Compound, System, Functional, Remark, Electron-impact TICS at 50 eV [Å²], Electron-impact TICS at 70 eV [Å²], Electron-impact TICS at 100 eV [Å²], Electron-impact TICS at 200 eV [Å²], Electron-impact TICS at 500 eV [Å²], Electron-impact TICS at 1000 eV [Å²]
gaseous Fe(allyl)2, name: bis(allyl)iron, binary-encounter-Bethe (BEB) theory on G0W0 levels//ωB97X-D3(BJ), not checked against measurements, 20.2, 21.3, 20.9, 16.9, 10.3, 6.32
gaseous SnMe2(vinyl), name: dimethyl(vinyl)tin, binary-encounter-Bethe (BEB) theory on G0W0 levels//ωB97X-D3(BJ), not checked against measurements, 16.2, 16.6, 15.7, 11.9, 6.74, 4.03
gaseous W(CO)4(thf), name: tetracarbonyl(tetrahydrofuran)tungsten, binary-encounter-Bethe (BEB) theory on Hartree-Fock orbitals with an ωB97M-V threshold, not checked against measurements, 24.4, 26.6, 26.7, 22.1, 13.5, 8.29
gaseous Mo(CO)5(NMe3), name: pentacarbonyl(trimethylamine)molybdenum, binary-encounter-Bethe (BEB) theory on Hartree-Fock orbitals with an ωB97M-V threshold, not checked against measurements, 25.4, 27.9, 28.1, 23.4, 14.3, 8.80